{"formula": "tristrontium aluminate", "sg": "R32", "xc": "HSE06", "theoretical bandgap [eV]": 5.07, "experimental value": "Sr3Al2O6 (Pa-3): band gap 6.3 eV"}
{"formula": "Ni3RuGe2(102) surface", "sg": "Pmc2_1", "xc": "r2SCAN", "remark": "on the RuGe side of (102), next to Ni", "r2SCAN H2S* dissociation barrier [eV]": 0.09, "r²SCAN co-adsorption energy of adjacent H2S fragments [eV]": -1.55}
{"formula": "Sr16Co7InNb8O48", "sg": "Fm-3m", "xc": "r2SCAN+U", "smallest principal value of the conduction-band effective mass tensor [m_e]": 0.65, "maximum directional electron effective mass [m_e]": 0.65, "splitting between the lowest and next conduction bands at the conduction band minimum [eV]": 0.00, "minimum CB to CB+1 separation ΔE_min around the CBM [eV]": 0.00, "splitting between the spin-up and spin-down conduction band minima [eV]": 0.00, "lowest hole effective mass in any crystal direction [m_e]": 6.52}
{"formula": "SrPt3Zn2", "sg": "P6/mmm", "xc": "r2SCAN", "rigidity modulus [GPa]": 65, "Young's modulus of elasticity [GPa]": 167}
{"formula": "Nd4Mg3Co2", "sg": "P2/m", "xc": "r2SCAN", "minimum anti-site pair energy [eV]": 0.87}
{"formula": "SrHgAs2O7", "sg": "P-1", "xc": "r2SCAN", "bulk modulus B0 [GPa]": 71}
{"formula": "BaPt(PO4)2", "sg": "C2/m", "xc": "HSE06", "theoretical smallest direct band-gap energy Eg,dir [eV]": 3.76}
{"formula": "Sc5Te4(210) surface", "sg": "I4/m", "xc": "r2SCAN+rVV10", "specific surface energy [J m-2]": 0.61}